Simulation summary

We ran LDA on PbB₂HfO₆ (R3̄, #148) (remark: doubtful: it includes the strain energy of another functional's geometry) and found that its formation energy per atom is -2.81 eV atom⁻¹.
When HfMn₂Cu₃ (P4/mmm, #123) is calculated with r2SCAN (remark: doubtful), the formation energy per atom is -0.03 eV atom⁻¹.
We ran r2SCAN+SOC on ordered Hf₀.₂₅Zr₀.₅Ti₀.₂₅N (Fmmm, #69) (remark: doubtful: it includes the strain energy of another functional's geometry) and found that its formation energy per atom is -1.90 eV atom⁻¹.
We ran r2SCAN on YHfZr₆Cu₄ (I4mm, #107) and found that its formation energy per atom is -0.10 eV atom⁻¹.
We ran vdW-DF-cx on HfZrSnSe6 (P312) (remark: doubtful: it includes the strain energy of another functional's geometry) and found that its formation energy per atom is -1.01 eV atom⁻¹.
When MnCuGa₂ (P4/mmm, #123) is calculated with PBEsol, the formation energy per atom is -0.10 eV atom⁻¹.
When TiCo7 (P-6m2) is calculated with MACE-MPA-0 (machine-learned potential), the formation energy per atom is -0.09 eV atom⁻¹.
When MgLa₂FeSe₆ (R3̄, #148) is calculated with BEEF-vdW (remark: doubtful: it includes the strain energy of another functional's geometry), the formation energy per atom is -1.16 eV atom⁻¹.